Computed values

- FeZrSb [F-43m]: r2SCAN V/N 19.6 Å³ per atom
- TlPdTm4 [F-43m]: r2SCAN (remark: 4f moments left out) net magnetization 0.03 μ_B/atom